First-principles data

r2SCAN meta-GGA run on thortveitite-type calcium pyroarsenate (C2/m) finished: nearest neighbours (As–O) = 1.67 Å, nearest neighbours (Ca–O) = 2.32 Å